Simulation summary

We ran DFT-r2SCAN on CuSnP2 [I-42d] and found that its V/N is 21.1 Å³ per atom.
We ran DFT-r2SCAN on LaY$_{14}$In [Amm2, orthorhombic] and found that its number of electrons in occupied 5s states per In atom is 1.2, its DOS-weighted average of E − E$_F$ over occupied In 5s states is -5.63 eV, its number of electrons in occupied 5p states per In atom is 2.6 and its DOS-weighted average of E − E$_F$ over occupied In 5p states is -1.67 eV.
When RbHgSb [P6$_3$/mmc, hexagonal] is calculated with r²SCAN+rVV10, the mean Bader atomic volume of rubidium is 29.8 Å3, the mean Bader atomic volume of mercury is 34.8 Å3 and the mean Bader atomic volume of antimony is 43.6 Å3.
We ran DFT-HSE06 on RbAg$_2$MnCl$_6$ [P$\bar{1}$, triclinic] and found that its calculated smallest direct band-gap energy E$_g$,dir is 0.20 eV.